Calculated properties

When the short-circuited ZrN(111)/Pca2_1-ZrO2(001)/ZrN(111) heterostructure with each electrode terminated by its Zr plane (d = 8 cation planes, B1-phase ZrN strained to be commensurate with the film, one domain, abrupt junctions, P referred to the cubic fluorite parent phase) is calculated with PBEsol on r2SCAN+rVV10 geometries (remark: the same calculation in HSE06 missed its lab check; the electrode is strained by up to 6.2%; a band edge is near the Fermi level in r2SCAN+rVV10, so carriers may spill into the film; electrons in the film probably pin an interface's barrier), the φ_Bn at the interface where P points from the electrode into the film is 0.65 eV and the Φ_n (P pointing toward the interface) is 0.16 eV.
When tetragonal (P4mm) KNbO3(001) sandwiched between short-circuited Rh(001) electrodes (16 cation planes, lower termination NbO2, upper termination KO, face-centered cubic Rh epitaxially strained to the film, no intermixing, single domain, P away from the lower interface) is calculated with PBEsol with a finer k-mesh on r2SCAN+rVV10 geometries (remark: the same calculation in HSE06 missed its lab check; sensitive to the k-mesh; a band edge is near the Fermi level in r2SCAN+rVV10, so carriers may spill into the film), the φ_Bn at the interface where P points from the electrode into the film is 0.06 eV, the Φ_n (P pointing toward the interface) is -0.02 eV, the hole barrier height for polarization directed away from the interface is 1.49 eV and the hole barrier height for polarization directed toward the interface is 1.57 eV.
We ran TASK on r2SCAN+rVV10 geometries on a shorted capacitor of polar (Pca21) ZrO2 (001) between Hf-ended HfN(111) electrodes (8 cation planes thick, rock-salt HfN strained to fit the film, abrupt single-domain model, polarization counted from cubic fluorite) (remark: the same calculation in HSE06 missed its lab check; a band edge is near the Fermi level in r2SCAN+rVV10, so carriers may spill into the film; electrons in the film probably pin an interface's barrier) and found that its Φ_n (P pointing toward the interface) is 0.04 eV.
We ran PBEsol with a finer k-mesh on r2SCAN+rVV10 geometries on FE Hf0.5Zr0.5O2 (orthorhombic, Pca21, (001) orientation) contacted on both sides by TaC(001) electrodes shorted together (film thickness 8 cation planes, ordered cation arrangement, misfit strain taken up by rock-salt TaC, sharp interfaces, no domain walls, P measured from cubic fluorite) (remark: the same calculation in HSE06 missed its lab check; the electrode is strained by up to 5.3%) and found that its φ_Bn at the interface where P points from the electrode into the film is 2.51 eV, its Φ_n (P pointing toward the interface) is 1.07 eV, its hole barrier height for polarization directed away from the interface is 1.55 eV and its hole barrier height for polarization directed toward the interface is 2.99 eV.
We ran LDA on r2SCAN+rVV10 geometries on a short-circuited Pt(111)/wurtzite Al0.67Sc0.33N(0001)/Pt(111) capacitor (8 cation planes thick, ordered alloy (minority cations in zigzag chains), epitaxially strained fcc Pt, ideally abrupt interfaces, single polar domain, Mo as the top electrode's first atomic plane, P down, away from the top interface) (remark: the same calculation in HSE06 missed its lab check; an electrode reconstructed) and found that its φ_Bn at the interface where P points from the electrode into the film is 0.55 eV, its Φ_n (P pointing toward the interface) is 1.90 eV, its hole barrier height for polarization directed away from the interface is 2.33 eV and its hole barrier height for polarization directed toward the interface is 0.98 eV.
We ran RPBE on r2SCAN+rVV10 geometries on a shorted metal-ferroelectric-metal structure of Pca2_1 Hf0.5Zr0.5O2(001) with W(110) as top and bottom electrodes (film thickness 8 cation layers, ordered cations, bcc W constrained to the film's in-plane lattice, abrupt junctions, one domain, P vs. cubic fluorite, top interface fully Al-substituted in its last cation plane and deficient by 1/2 O per cation of that plane, P towards the substituted interface) (remark: the same calculation in HSE06 missed its lab check) and found that its Φ_n (P pointing toward the interface) is 1.48 eV.
When a shorted capacitor of polar (Pca21) ZrO2 (001) between Ti-ended TiN(111) electrodes (8 cation planes thick, rock-salt TiN strained to fit the film, abrupt single-domain model, polarization counted from cubic fluorite, with 1/2 O removed and 1/2 F added for each outermost cation at its top interface, polarized toward the top interface) is calculated with PBEsol on r2SCAN+rVV10 geometries (remark: the same calculation in HSE06 missed its lab check), the φ_Bn at the interface where P points from the electrode into the film is 0.73 eV, the Φ_n (P pointing toward the interface) is 0.60 eV, the hole barrier height for polarization directed away from the interface is 3.14 eV and the hole barrier height for polarization directed toward the interface is 3.28 eV.
We ran r2SCAN+rVV10 on (0001)-oriented wurtzite-type Al0.86B0.14N between W-terminated WN(0001) electrodes at zero bias (8 cation layers, chemically ordered alloy with zigzag chains of the minority cation, NiAs-structured WN strained to fit the film, single ferroelectric domain) (remark: the same calculation in HSE06 missed its lab check; the electrode is strained by up to 5.5%; an interface reacted) and found that its φ_Bn at the interface where P points from the electrode into the film is 2.23 eV, its Φ_n (P pointing toward the interface) is 2.51 eV, its hole barrier height for polarization directed away from the interface is 2.89 eV and its hole barrier height for polarization directed toward the interface is 2.60 eV.
When a shorted capacitor of tetragonal (P42/nmc) ZrO2 (100) between Pt(110) electrodes (8 cation planes thick, clamped to the polar phase's lattice, pseudocubic indices, fourfold axis in the plane along the polar phase's long axis, fcc Pt strained to fit the film, abrupt single-domain model) is calculated with r2SCAN+rVV10 (remark: the same calculation in HSE06 missed its lab check; the electrode is strained by up to 5.3%; an electrode reconstructed), the electron injection barrier (average of top and bottom contacts) is 1.92 eV and the valence band offset to the electrode Fermi level, averaged over both interfaces is 2.67 eV.
We ran r2SCAN+rVV10 on a shorted capacitor of tetragonal (P4mm) PbZr0.5Ti0.5O3 (001) between V(001) electrodes (16 cation planes thick, ending in (Zr,Ti)O2 below and PbO above, ordered alloy, bcc V strained to fit the film, single domain, polarized toward the top interface) (remark: the same calculation in HSE06 missed its lab check; the electrode is strained by up to 5.3%; a band edge is near the Fermi level in r2SCAN+rVV10, so carriers may spill into the film) and found that its φ_Bn at the interface where P points from the electrode into the film is 0.17 eV, its Φ_n (P pointing toward the interface) is 0.65 eV, its hole barrier height for polarization directed away from the interface is 2.63 eV and its hole barrier height for polarization directed toward the interface is 2.15 eV.
We ran RPBE on r2SCAN+rVV10 geometries on a shorted capacitor of polar (Pca21) Hf0.5Zr0.5O2 (001) between O-ended IrO2(100) electrodes (10 cation planes thick, ordered alloy, rutile IrO2 strained to fit the film, abrupt single-domain model, polarization counted from cubic fluorite) (remark: the same calculation in HSE06 missed its lab check; the film became distorted at an interface) and found that its φ_Bn at the interface where P points from the electrode into the film is 3.26 eV, its Φ_n (P pointing toward the interface) is 1.36 eV, its hole barrier height for polarization directed away from the interface is 0.87 eV and its hole barrier height for polarization directed toward the interface is 2.77 eV.
When a wurtzite ZnO(0001) film sandwiched between N-terminated TiN(111) electrodes under short-circuit conditions (single-domain model, film thickness of 8 cation planes, TiN (rock salt) epitaxially strained to the film) is calculated with RPBE on r2SCAN+rVV10 geometries (remark: the same calculation in HSE06 missed its lab check; an electrode reconstructed; an interface reacted; a band edge may be pinned at the Fermi level), the φ_Bn at the interface where P points from the electrode into the film is 0.53 eV, the Φ_n (P pointing toward the interface) is 0.23 eV, the hole barrier height for polarization directed away from the interface is 0.38 eV and the hole barrier height for polarization directed toward the interface is 0.69 eV.